Simulation summary

Within r²SCAN+D3(BJ), trigonal Ge₃TeSSe₄ (space group P3m1, No. 156) is found to have a density of states within about 0.2 eV of the Fermi level of 0.262 states/eV per atom. Within PBEsol+SOC, trigonal LiSmPd₂P₂ (space group P-3m1, No. 164) is found to have a density of states within about 0.2 eV of the Fermi level of 1.723 states/eV per atom, a largest spin moment on one atom of 5.270 μB and a largest orbital moment on one atom, in size of 1.935 μB. hexagonal TiAuAl (space group P6₃/mmc, No. 194) (+1.5% biaxial strain in the (10-10) plane, other dimensions held) was studied in DFT-LDA, where its density of states within about 0.2 eV of the Fermi level equals 0.987 states/eV per atom. tetragonal Ru₅Mo₃ (space group P4/mmm, No. 123) (on the lattice of W5Mo3) was studied in AM05, where its density of states within about 0.2 eV of the Fermi level equals 1.112 states/eV per atom. Within r2SCAN meta-GGA, MAX-phase Ta₂GaC (+1.5% uniaxial strain along [1-100]) is found to have a density of states within about 0.2 eV of the Fermi level of 0.374 states/eV per atom, an energy relative to the unstrained cell of 2.606 meV/atom and a uniaxial stress, positive in tension of 3.710 GPa. orthorhombic CuIn₅ (space group Cmmm, No. 65) was studied in optB88-vdW (remark: doubtful: the k-mesh, or the interpolation on it, may be too coarse), where its density of states within about 0.2 eV of the Fermi level equals 0.482 states/eV per atom. Within r2SCAN meta-GGA, cubic MoCo₄Pt (space group F-43m, No. 216) (remark: doubtful) is found to have a density of states within about 0.2 eV of the Fermi level of 1.176 states/eV per atom, a spin polarisation near the Fermi level of -51.66 % and a largest spin moment on one atom of 1.886 μB. Within AM05, hexagonal Pt₂Si₃ (space group P6₃/mmc, No. 194) (+1% uniaxial strain along [11-20], other dimensions held) is found to have a density of states within about 0.2 eV of the Fermi level of 0.298 states/eV per atom. tetragonal Fe₃GaAl₂ (space group P4/mmm, No. 123) was studied in MS-PBEl (remark: doubtful), where its density of states within about 0.2 eV of the Fermi level equals 0.738 states/eV per atom and its spin polarisation near the Fermi level equals -70.79 %. Within v2-sregTM, HfZrTiTe6 (space group Cm) (+1% uniaxial strain along [010]) is found to have a density of states within about 0.2 eV of the Fermi level of 0.318 states/eV per atom. Within HSE06 hybrid DFT, monoclinic Ti₂W₃Ni (space group C2, No. 5) (at 2 GPa) is found to have a density of states within about 0.2 eV of the Fermi level of 0.513 states/eV per atom. cubic Y₃FeSn (space group Pm-3m, No. 221) was studied in MVS, where its density of states within about 0.2 eV of the Fermi level equals 0.718 states/eV per atom.